formula, symmetry, method, calculated minimum direct band gap [eV]
In2AlP3, P3m1, HSE06@PBE, 1.770
Cu2GeO2, C2/c, PBEsol, 1.290